Compound; Space group; Case; Functional; Remark; Energy relative to the unstrained cell [meV/atom]
Ba2MgAgAl4; C2/m, monoclinic; +1.6% uniaxial strain along [010]; DFT-r2SCAN; doubtful; 1.644